Compound, Symmetry, Theory, Hole mass (harmonic mean over directions) [m_e]
BaCaTi2O6, Pm, PBEsol, 1.198